{"compound": "NbMoCo₈Al₂", "space_group": "P3m1, #156", "system": "V(Al) (q = 0) (next to 3 Al, 12 Co and 1 Nb), 36-atom supercell, referenced to the pure elements", "method": "r2SCAN+rVV10", "remark": "doubtful: it includes the strain energy of another functional's geometry", "E_form [eV]": 2.84}
{"compound": "Mg₂MnRh₃", "space_group": "P4/mmm, #123", "system": "V(Mn) (q = 0), 24-atom supercell, referenced to the pure elements", "method": "r²SCAN", "E_form [eV]": 2.91}
{"compound": "ordered Rb₀.₅K₀.₅IO₃", "space_group": "Pm, #6", "system": "V(O) (q = 0) (3-fold site), 30-atom supercell, referenced to the pure elements", "method": "SCAN+rVV10", "remark": "doubtful: it includes the strain energy of another functional's geometry", "E_form [eV]": 1.86}
{"compound": "La₂Ir₃RhGe₄", "space_group": "P4̄m2, #115", "system": "Ir(Ge) (q = 0) (site 3 of 3), 30-atom supercell, referenced to the pure elements", "method": "optB88-vdW", "remark": "doubtful: it includes the strain energy of another functional's geometry", "E_form [eV]": 1.58}
{"compound": "manganese ditelluride (MnTe₂)", "space_group": "Cmcm, #63", "system": "V(Mn) (q = 0), Te-rich environment, 24 atoms per supercell", "method": "PET-OMat-S (machine-learned potential)", "remark": "doubtful: it includes the strain energy of another functional's geometry", "E_form [eV]": 0.64}
{"compound": "In₇P₃As₄", "space_group": "Imm2, #44", "system": "As(In) (q = 0) (site 2 of 4), 28-atom supercell, referenced to the pure elements", "method": "DFT-LDA", "remark": "doubtful: it includes the strain energy of another functional's geometry", "E_form [eV]": 1.72}
{"compound": "La₈PtAs₃Te₄", "space_group": "R3̄m, #166", "system": "V(As) (q = 0), 32-atom supercell, referenced to the pure elements", "method": "TM", "remark": "doubtful: it includes the strain energy of another functional's geometry", "E_form [eV]": 4.08}
{"compound": "Sc2Zn2O5", "space_group": "R3m", "system": "neutral O vacancy (site 5 of 5), 36-atom cell, from the pure elements", "method": "SevenNet-0 (machine-learned potential)", "E_form [eV]": 5.64}
{"compound": "Nb2SC MAX phase", "space_group": "P63/mmc", "system": "neutral He interstitial, 32-atom cell, from the pure elements", "method": "PET-OMat-S (machine-learned potential)", "E_form [eV]": 2.35}
{"compound": "TlFeF₆", "space_group": "R3̄, #148", "system": "Liᵢ (q = 0), 32-atom supercell, referenced to the pure elements", "method": "r²SCAN", "E_form [eV]": -3.68}
{"compound": "TiSn2TaSe8", "space_group": "C2/m", "system": "neutral Se vacancy (site 1 of 4), 24-atom cell, from the pure elements", "method": "HSE06+D3(BJ)", "remark": "doubtful: it includes the strain energy of another functional's geometry", "E_form [eV]": 1.88}
{"compound": "YGa5Al", "space_group": "P4/mmm", "system": "neutral Ga interstitial, 28-atom cell, from the pure elements", "method": "DFT-LDA", "remark": "doubtful: it includes the strain energy of another functional's geometry", "E_form [eV]": -0.22}
{"compound": "LiZrMn₂Se₆", "space_group": "P3̄m1, #164", "system": "V(Se) (q = 0) (next to 3 Zr), 30-atom supercell, referenced to the pure elements", "method": "r²SCAN", "remark": "doubtful: it includes the strain energy of another functional's geometry", "E_form [eV]": 3.12}
{"compound": "InAlPSb", "space_group": "Cm", "system": "neutral Al vacancy (site 3 of 4), 32-atom cell, from the pure elements", "method": "HSE", "remark": "doubtful: it includes the strain energy of another functional's geometry", "E_form [eV]": 3.19}
{"compound": "ordered ZnIn₁.₅Al₀.₅O₄", "space_group": "R3̄m, #166", "system": "Al(In) (q = 0), 28-atom supercell, referenced to the pure elements", "method": "r2SCAN+D3(BJ)-ATM", "E_form [eV]": -3.53}
{"compound": "ordered MoS₀.₂₅Se₀.₇₅Te", "space_group": "P1, #1", "system": "S(Mo) (q = 0) (next to 2 S, 2 Se and 2 Te), 24-atom supercell, referenced to the pure elements", "method": "DFT-LDA", "remark": "doubtful: it includes the strain energy of another functional's geometry", "E_form [eV]": 3.65}